Simulation summary

Calculations on a Ga atom (neighbours O at 1.86, 1.92, 1.94 and 1.96 Å; H at 1.65 Å; nearest metal Zn at 2.81 Å; 1.65 Å from the defect) at interstitial H (charge -1; as H on metal; nearest metals Ga at 1.7 Å, Zn at 1.7 Å, Zn at 2.8 Å, Ga at 3.1 Å and Zn at 3.2 Å) in InGaZnO<sub>4</sub> in the amorphous phase with r2SCAN ΔSCF (remark: not checked against measurements; a learned potential made the glass; usually not the lowest form at this charge; without the cell's charged background, about 0.2 eV higher per unit of positive charge) yield a Ga 2p core-level binding energy shift relative to the Ga average in the defect-free film of -0.44 eV.